First-principles data

Y4InN5 (C2/m) by r²SCAN => crystal density 6.29 g cm⁻³, ΔE vs. competing phases 44 meV/atom, cohesive energy 5.83 eV/atom
Te2S (P2_1) by r²SCAN+rVV10 => crystal density 4.96 g cm⁻³, ΔE vs. competing phases 22 meV/atom, cohesive energy 2.67 eV/atom